Q: What does PBEsol on r2SCAN+rVV10 geometries give for a freestanding HfO$_2$ membrane with (001) faces and 8 cation layers, derived from the polar oIII polymorph (Pca2_1) (polar c axis, 26 Å² surface cell with 2 H$_2$O adsorbed per face and 1 H⁺ moved from the P+ face to the P− face) (remark: not checked against measurements; rough, as the bare film leaves this phase)?
A: The cumulative H$_2$O adsorption energy per cell on the initially bare film (negative if energetically favoured) is -5.644 eV.

Q: What does r2SCAN+rVV10 give for a freestanding ZrO$_2$ membrane with (001) faces and 6 cation layers, derived from the polar oIII polymorph (Pca2_1) (polar axis c, each side gains 1 HCl for every 27 Å² cell, face names follow the film's polarization when cut) (remark: not checked against measurements; the film left that phase as it relaxed, and what it became depends on the search; rough, as the bare film leaves this phase)?
A: The average adsorption energy E$_{ads}$ per HCl molecule, referenced to the clean slab (negative if favourable) is -1.852 eV.

Q: What does PBEsol on r2SCAN+rVV10 geometries give for a vacuum-separated Hf$_{0.5}$Zr$_{0.5}$O$_2$ (100) slab containing 8 cation planes and constructed from the tetragonal structure (space group P42/nmc) (orientation given in the axes of a 3.6 × 3.6 × 5.2 Å cell, Hf planes alternating with Zr planes, 2 H$_2$O per surface, in-plane cell area 37 Å²) (remark: the same calculation in r2SCAN+rVV10 missed its lab check; rough, as the bare film leaves this phase)?
A: The average adsorption energy E$_{ads}$ per H$_2$O molecule, referenced to the clean slab (negative if favourable) is -1.300 eV.